At the r2SCAN meta-GGA level, the (010) facet of In₄Pd₂YLa in Amm2, orthorhombic (d_slab = 9.1 Å) shows an E_surf of 1.1 J/m^2.